LAK predicts that Na2TaNbO6 (#25) (pressurized to 3 GPa) (remark: doubtful) has a hole eff. mass (directional harmonic avg.) of 1.645 m0.

DFT-PBE gives Ba2LaNbS6 (#12) ((001) biaxial strain, ε∥ = +1.6%, ε⊥ = 0) a hole eff. mass (directional harmonic avg.) of 1.372 m0, an elastic strain energy of 4.843 meV/atom and an average in-plane stress (σxx + σyy)/2 (tensile > 0) of 1.833 GPa.

DFT-PBE predicts that tetragonal zinc phosphide (+1.6% [100] uniaxial strain, lateral dimensions fixed) (remark: doubtful: the gap is so narrow that the bands may be inverted) has a hole eff. mass (directional harmonic avg.) of 0.190 m0.

DFT-r2SCAN predicts that KLaZr2O6 (#25) (remark: doubtful) has a hole eff. mass (directional harmonic avg.) of 2.071 m0.

DFT-r2SCAN predicts that ScAlN2 (#156) (pressurized to 10 GPa) has a hole eff. mass (directional harmonic avg.) of 0.412 m0.

DFT-PBEsol predicts that CaPbZr2O6 (Pmm2) (at 2.5 GPa) (remark: doubtful) has a hole eff. mass (directional harmonic avg.) of 2.342 m0.

DFT-PBE gives ZnSnO2 (#99) a hole eff. mass (directional harmonic avg.) of 0.896 m0.

DFT-r2SCAN gives silver niobate (AgNbO3) (#221) (at the lattice parameters of NaNbO3) a hole eff. mass (directional harmonic avg.) of 1.569 m0.